First-principles data

At the HSE06 hybrid DFT level, F on O's site next to La on Al's site in alpha-Al2O3 (space group R-3c) (charge 0, spin 1/2, about C1 symmetry, nucleus: Al with 5 O at 1.81 to 2.03 Å, with the most spin) (remark: this charge is never the stable one) shows a ²⁷Al C$_{Q}$ of -11.2 MHz, a η$_{Q}$ of 0.23, a Voronoi spin population of the atom of 0.330 electrons, a s contribution to the site's PAW-sphere spin magnetisation of 0.072 electrons, a p contribution to the site's PAW-sphere spin magnetisation of 0.071 electrons and a N$_{d}$↑ − N$_{d}$↓ in the atom's PAW sphere of 0.021 electrons.
At the PBEsol on HSE06 geometries level, Zn on Al's site next to a vacancy of Al in wurtzite AlN (space group P63mc) (charge 0, spin 1, about Cs symmetry, nucleus: Al with 4 N at 1.84 to 1.89 Å, 1.89 Å from the atom with the most spin, mean of 2 alike) (remark: the ground state is unsure; may be spin-contaminated) shows a ²⁷Al C$_{Q}$ of 4.28 MHz and a Voronoi spin population of the atom of 0.002 electrons.